Simulation summary

Task: estimate the r2SCAN+rVV10 with HSE06 band edges result for the point defect F_O in K5AgO2S [P4/mmm] (under the most favorable growth conditions for the defect).
Answer: E_f(q = +1, EF = E_VBM) 0.06 eV, E_f(q = 0, EF = E_VBM) 2.12 eV and E_f(q = -1, EF = E_VBM) 4.67 eV